Computed values

1. ZrTi<sub>2</sub>N<sub>3</sub> in No. 123: PET-OMat-S (machine-learned potential) Voigt–Reuss–Hill shear modulus 141.8 GPa, Hill Young's modulus E<sub>H</sub> 359.0 GPa, single-crystal elastic constant C11 443.8 GPa, single-crystal elastic constant C12 196.6 GPa, single-crystal elastic constant C13 135.5 GPa, single-crystal elastic constant C33 481.3 GPa
2. MgTiF<sub>6</sub> in No. 225: PET-MAD-S 1.6+D3(BJ) (machine-learned potential) Voigt–Reuss–Hill shear modulus 44.61 GPa, Hill Young's modulus E<sub>H</sub> 113.5 GPa, single-crystal elastic constant C11 214.5 GPa, single-crystal elastic constant C12 17.38 GPa, single-crystal elastic constant C44 24.54 GPa, Hill-averaged Poisson ratio 0.272